Simulation summary

clean aluminum (111) surface, ordered monolayer of the amine C4H11N (R-NH2 → RNH2*, R = butyl), 4.84 molecules per nm², 1 per cell; BEEF-vdW on rev-vdW-DF2 geometries (remark: not checked against measurements); surface work function prior to functionalisation: 4.32 eV
bare θ-TaN(0001), ending in Ta, ordered monolayer of the amine C12H27N (R-NH2 → RNH2*, R = dodecyl), 3.84 molecules per nm², 2 per cell; r²SCAN+rVV10 on rev-vdW-DF2 geometries (remark: not checked against measurements); surface work function prior to functionalisation: 5.24 eV